First-principles data

* cubic Sr₂MgWO₆ (Fm3̄m, no. 225): an optimally tuned hybrid (PBE-based) tuned share of exact exchange at short range 24.8 %, spread of the Wannier function that it's tuned on 1.20 Å²
* monoclinic BaWO₂F₄ (Cm, no. 8), gap: HSE06, wavelength: 589, thickness: 500: r2SCAN with independent particles and HSE06's gap, where absorption reaches 1 per μm (remark: by direct transitions alone, 0.19 eV above the indirect gap) photon energy at which absorption reaches 1 per μm 5.90 eV